- LaScRhSi$_2$ (I$\bar{4}$m2), neutral Rh on the Sc site, periodic cell with 25 atoms: HSE06 hybrid DFT average DOS within approximately ±0.4 eV of the Fermi level 0.297 states/eV per atom
- Zr5Ru4Ni (P4/mmm), (110) surface, 6.8 Å film: r2SCAN meta-GGA average DOS within approximately ±0.2 eV of the Fermi level 0.708 states/eV per atom
- Fe$_5$Si (P$\bar{3}$m1), (11$\bar{2}$0) facet, slab thickness = 5.9 Å: HSE12s magnetic moment 2.43 μ_B/atom
- LaGa2Al4 (Cmmm), (100) surface, 10.6 Å film: HSE06 hybrid DFT (remark: doubtful: it includes the strain energy of another functional's geometry) surface energy γ 0.87 J/m2
- LaZnRhGe$_2$ (I$\bar{4}$m2), neutral C interstitial, vs. pure elements, 25 atoms/cell: r²SCAN+SOC (remark: doubtful: it includes the strain energy of another functional's geometry) defect formation energy 2.83 eV
- Ag$_2$CdSiS$_2$Se$_2$ (C2), Ca on the Ag site, site fraction 1/8: HSE06 hybrid DFT substitutional energy -1.71 eV
- Y$_2$IrSi$_2$ (C2/m): PET-OMAD-S (machine-learned potential) ΔH$_f$ -1.04 eV/atom
- hexagonal pentaniobium trisilicide, W on the Si site, 16.7% W-doped: WC average DOS within approximately ±0.4 eV of the Fermi level 0.794 states/eV per atom
- Mg$_2$PN$_3$ (Cmc2$_1$), Co on the P site, 25% Co-doped: HSE06 hybrid DFT cell parameter a 9.729 Å, b 5.662 Å, unit-cell parameter c 4.766 Å, avg. dopant–NN distance (4 neighbors) 1.745 Å, change in average atomic volume 1.802 %
- CdHfF$_6$ (Fm$\bar{3}$m), (001) facet, slab thickness = 8.4 Å: r2SCAN meta-GGA E$_{vac}$ − E$_{VBM}$ 10.33 eV
- Fe$_4$Pd$_5$ (I4/mmm): r2SCAN meta-GGA cell parameter a 7.930 Å, unit-cell parameter c 3.976 Å
- Mg$_2$Pb$_2$SnS$_5$ (R3m), Se on the S site (site 1 of 5), site fraction 1/15: HSE06 hybrid DFT calculated largest E$_g$ near the Fermi energy 0.788 eV, calculated energy of the lowest unoccupied state relative to the highest occupied state 0.788 eV
- Y$_2$ZrAs$_3$ (I4/mmm), (110) facet, slab thickness = 11.2 Å: r2SCAN meta-GGA average DOS within approximately ±0.2 eV of the Fermi level 0.278 states/eV per atom
- Pb2CdSeTe2 (Imm2), (010) surface, 9.3 Å film: HISS+SOC calculated energy band gap 0.80 eV
- Y2Pt2In3 (C2/m), (001) surface, 13.6 Å film: DFT (PBEsol) surface energy γ 1.12 J/m2
- ordered K$_{0.5}$Li$_{0.5}$Br (Cmcm), (010) facet, slab thickness = 7.2 Å: r2SCAN meta-GGA surface energy γ 0.25 J/m2